{"formula": "ScRuSi", "sg": "P-62m", "case": "(11-21) surface", "xc": "PET-MAD (on structures that it relaxed, not DFT)", "barrier to splitting gaseous N2 by a learned potential, which relaxed the structures [eV]": 0.00, "barrier to splitting adsorbed N2 by a learned potential, which relaxed the structures [eV]": 0.98}
{"formula": "RuTaP (210) surface", "sg": "Pnma, #62", "xc": "PET-MAD, on structures that it relaxed and DFT didn't", "remark": "on (210), nearest to Ta", "barrier to splitting gaseous N2 by a learned potential, which relaxed the structures [eV]": 0.92, "barrier to splitting adsorbed N2 by a learned potential, which relaxed the structures [eV]": 1.64, "transition-state energy for splitting N2 by a learned potential, which relaxed the structures [eV]": 0.92, "energy of N2's fragments side by side by a learned potential, which relaxed the structures [eV]": -0.16}
{"formula": "Ru6NaP4 (10-11) surface", "sg": "P-6m2, #187", "xc": "PET-MAD (on structures that it relaxed, not DFT)", "barrier to splitting gaseous N2 by a learned potential, which relaxed the structures [eV]": 0.36, "barrier to splitting adsorbed N2 by a learned potential, which relaxed the structures [eV]": 1.44}
{"formula": "RhTiAs (210) surface", "sg": "Pnma, #62", "xc": "PET-MAD (on structures that it relaxed, not DFT)", "barrier to splitting gaseous N2 by a learned potential, which relaxed the structures [eV]": 1.53, "barrier to splitting adsorbed N2 by a learned potential, which relaxed the structures [eV]": 2.12}
{"formula": "Th2RuPdSb4", "sg": "P-4m2", "case": "(001) surface", "xc": "PET-MAD, on structures that it relaxed and DFT didn't", "remark": "on the Th side of (001), nearest to Th", "barrier to splitting gaseous N2 by a learned potential, which relaxed the structures [eV]": 1.08, "barrier to splitting adsorbed N2 by a learned potential, which relaxed the structures [eV]": 1.46, "transition-state energy for splitting N2 by a learned potential, which relaxed the structures [eV]": 1.08, "energy of N2's fragments side by side by a learned potential, which relaxed the structures [eV]": -0.70}
{"formula": "TcW4P5 (151) surface", "sg": "Amm2, #38", "xc": "PET-MAD, on structures that it relaxed and DFT didn't", "remark": "on the W4Tc side of (151), nearest to P and W", "barrier to splitting gaseous N2 by a learned potential, which relaxed the structures [eV]": 1.06, "barrier to splitting adsorbed N2 by a learned potential, which relaxed the structures [eV]": 1.92, "transition-state energy for splitting N2 by a learned potential, which relaxed the structures [eV]": 1.06, "energy of N2's fragments side by side by a learned potential, which relaxed the structures [eV]": 0.27}
{"formula": "ThOsIrP2", "sg": "P4/nmm", "case": "(001) surface", "xc": "PET-MAD, on structures that it relaxed and DFT didn't", "remark": "on (001), nearest to P", "barrier to splitting gaseous N2 by a learned potential, which relaxed the structures [eV]": 2.70, "transition-state energy for splitting N2 by a learned potential, which relaxed the structures [eV]": 2.70, "energy of N2's fragments side by side by a learned potential, which relaxed the structures [eV]": 1.79}
{"formula": "ReMn2Rh3", "sg": "P4/mmm", "case": "(001) surface", "xc": "PET-MAD (on structures that it relaxed, not DFT)", "barrier to splitting gaseous N2 by a learned potential, which relaxed the structures [eV]": 0.00, "barrier to splitting adsorbed N2 by a learned potential, which relaxed the structures [eV]": 0.43}
{"formula": "ZrMoRu2P2", "sg": "Pmn21", "case": "(120) surface", "xc": "PET-MAD, on structures that it relaxed and DFT didn't", "remark": "on (120), nearest to Mo and Ru", "barrier to splitting gaseous N2 by a learned potential, which relaxed the structures [eV]": 0.90, "barrier to splitting adsorbed N2 by a learned potential, which relaxed the structures [eV]": 1.80, "transition-state energy for splitting N2 by a learned potential, which relaxed the structures [eV]": 0.90, "energy of N2's fragments side by side by a learned potential, which relaxed the structures [eV]": -0.53}
{"formula": "RhMg2Nd (010) surface", "sg": "Cmcm, #63", "xc": "PET-MAD, on structures that it relaxed and DFT didn't", "remark": "on (010), with the saddle 0.32 eV below the gas", "barrier to splitting gaseous N2 by a learned potential, which relaxed the structures [eV]": 0.00}
{"formula": "LaIrIn", "sg": "P-62m", "case": "(10-10) surface", "xc": "PET-MAD, on structures that it relaxed and DFT didn't", "remark": "on (10−10), nearest to In and Ir", "barrier to splitting gaseous N2 by a learned potential, which relaxed the structures [eV]": 0.73, "barrier to splitting adsorbed N2 by a learned potential, which relaxed the structures [eV]": 1.11, "transition-state energy for splitting N2 by a learned potential, which relaxed the structures [eV]": 0.73, "energy of N2's fragments side by side by a learned potential, which relaxed the structures [eV]": -0.25}